First-principles data

Crystal  System  Theory  Defect formation energy [eV]
Ti2HfTe6  neutral Hf monovacancy (VHf) in a sheet, 36 atoms per supercell, pure elements as reference  r2SCAN meta-GGA  4.9